Calculated properties

Compound, Space group, Functional, Result
ZrBe2, I41/amd, r2SCAN meta-GGA, formation energy from the elements -0.14 eV/atom
B2AsP, I-42d, DD-r²SCANH with spin-orbit coupling, minimum direct energy gap less the fundamental gap with the dielectric-dependent hybrid DD-r²SCANH 0.21 eV